Calculated properties

Crystal & Symmetry & Method & Compression modulus [GPa] \\
\hline
NaS2SeTl & Cc, no. 9 & r2SCAN & 19 \\
BaLaPt4 intermetallic & F-43m, no. 216 & MACE-MPA-0 (machine-learned potential) & 114 \\
AuBaNaSeTe & P2, no. 3 & PET-OMat-S (machine-learned potential) & 24 \\
Ga3InP3Sb & Amm2, no. 38 & PBEsol & 70 \\